Simulation summary

Sc4Ir7Ge6 [Im-3m] by GGA-PBEsol → electrical resistivity due to phonon scattering at room temperature along the least resistive direction 53.20 μΩ cm, ρ<sub>max</sub>/ρ<sub>min</sub> over crystal directions 1.00, phonon-limited electrical resistivity at 77 K from the Ziman formula 8.07 μΩ cm, temperature coefficient of resistivity (TCR) due to electron-phonon scattering at room temperature 0.363 % per K, Drude transport lifetime τ<sub>tr</sub> at room temperature 13.4 fs, ħω_p (PBEsol) 2.62 eV
Ti4C3N [R-3m] by GGA-PBEsol → electrical resistivity due to phonon scattering at room temperature along the least resistive direction 11.94 μΩ cm, ρ<sub>max</sub>/ρ<sub>min</sub> over crystal directions 1.48, phonon-limited electrical resistivity at 77 K from the Ziman formula 0.53 μΩ cm, temperature coefficient of resistivity (TCR) due to electron-phonon scattering at room temperature 0.529 % per K, Drude transport lifetime τ<sub>tr</sub> at room temperature 18.4 fs, ħω_p (PBEsol) 4.45 eV
Y<sub>5</sub>Ge<sub>4</sub> [Cmce, no. 64] by r²SCAN → electrical resistivity due to phonon scattering at room temperature along the least resistive direction 75.05 μΩ cm
DyNi2B2 [C2/c] by r²SCAN → electrical resistivity due to phonon scattering at room temperature along the least resistive direction 33.50 μΩ cm
ErNi2P2 [I4/mmm, No. 139] by r²SCAN → electrical resistivity due to phonon scattering at room temperature along the least resistive direction 13.41 μΩ cm
Hf<sub>2</sub>NbTe<sub>2</sub> [I4/mmm, no. 139] by GGA-PBEsol → electrical resistivity due to phonon scattering at room temperature along the least resistive direction 22.17 μΩ cm, ρ<sub>max</sub>/ρ<sub>min</sub> over crystal directions 3.34, phonon-limited electrical resistivity at 77 K from the Ziman formula 4.94 μΩ cm, temperature coefficient of resistivity (TCR) due to electron-phonon scattering at room temperature 0.356 % per K, Drude transport lifetime τ<sub>tr</sub> at room temperature 12.7 fs, ħω_p (PBEsol) 3.65 eV
La<sub>5</sub>Ni<sub>2</sub>Al<sub>3</sub> [Cmcm, no. 63] by GGA-PBEsol → electrical resistivity due to phonon scattering at room temperature along the least resistive direction 167.96 μΩ cm, ρ<sub>max</sub>/ρ<sub>min</sub> over crystal directions 1.28, phonon-limited electrical resistivity at 77 K from the Ziman formula 39.29 μΩ cm, temperature coefficient of resistivity (TCR) due to electron-phonon scattering at room temperature 0.347 % per K, Drude transport lifetime τ<sub>tr</sub> at room temperature 6.7 fs, ħω_p (PBEsol) 1.96 eV
Zr<sub>5</sub>Ge<sub>2</sub>Te<sub>4</sub> [R-3m, no. 166] by GGA-PBEsol → electrical resistivity due to phonon scattering at room temperature along the least resistive direction 81.15 μΩ cm, ρ<sub>max</sub>/ρ<sub>min</sub> over crystal directions 1.19, phonon-limited electrical resistivity at 77 K from the Ziman formula 13.77 μΩ cm, temperature coefficient of resistivity (TCR) due to electron-phonon scattering at room temperature 0.361 % per K, Drude transport lifetime τ<sub>tr</sub> at room temperature 10.0 fs, ħω_p (PBEsol) 2.39 eV
SrPdIn<sub>4</sub> [Cmcm, no. 63] by r²SCAN → electrical resistivity due to phonon scattering at room temperature along the least resistive direction 14.47 μΩ cm
anti-CdI2-type dititanium oxide by GGA-PBEsol → electrical resistivity due to phonon scattering at room temperature along the least resistive direction 13.86 μΩ cm, ρ<sub>max</sub>/ρ<sub>min</sub> over crystal directions 2.39, phonon-limited electrical resistivity at 77 K from the Ziman formula 1.47 μΩ cm, temperature coefficient of resistivity (TCR) due to electron-phonon scattering at room temperature 0.432 % per K, Drude transport lifetime τ<sub>tr</sub> at room temperature 16.2 fs, ħω_p (PBEsol) 3.65 eV
ScHf5N5 [C2/m] by r²SCAN → electrical resistivity due to phonon scattering at room temperature along the least resistive direction 30.04 μΩ cm
Zr<sub>3</sub>CuC [Cmcm, no. 63] by GGA-PBEsol → electrical resistivity due to phonon scattering at room temperature along the least resistive direction 37.56 μΩ cm, ρ<sub>max</sub>/ρ<sub>min</sub> over crystal directions 1.15, phonon-limited electrical resistivity at 77 K from the Ziman formula 5.74 μΩ cm, temperature coefficient of resistivity (TCR) due to electron-phonon scattering at room temperature 0.379 % per K, Drude transport lifetime τ<sub>tr</sub> at room temperature 14.0 fs, ħω_p (PBEsol) 2.97 eV
V8Rh [R-3] by GGA-PBEsol → electrical resistivity due to phonon scattering at room temperature along the least resistive direction 19.99 μΩ cm, ρ<sub>max</sub>/ρ<sub>min</sub> over crystal directions 1.10, phonon-limited electrical resistivity at 77 K from the Ziman formula 2.04 μΩ cm, temperature coefficient of resistivity (TCR) due to electron-phonon scattering at room temperature 0.392 % per K, Drude transport lifetime τ<sub>tr</sub> at room temperature 8.5 fs, ħω_p (PBEsol) 5.29 eV
Ti<sub>2</sub>AlN MAX phase by GGA-PBEsol → electrical resistivity due to phonon scattering at room temperature along the least resistive direction 16.30 μΩ cm, ρ<sub>max</sub>/ρ<sub>min</sub> over crystal directions 1.36, phonon-limited electrical resistivity at 77 K from the Ziman formula 0.98 μΩ cm, temperature coefficient of resistivity (TCR) due to electron-phonon scattering at room temperature 0.456 % per K, Drude transport lifetime τ<sub>tr</sub> at room temperature 19.3 fs, ħω_p (PBEsol) 3.77 eV
Ba<sub>5</sub>Mg<sub>4</sub>Zn<sub>4</sub> [I4/m, no. 87] by r²SCAN → electrical resistivity due to phonon scattering at room temperature along the least resistive direction 88.16 μΩ cm
SrCaZn [P4/nmm] by r²SCAN → electrical resistivity due to phonon scattering at room temperature along the least resistive direction 25.13 μΩ cm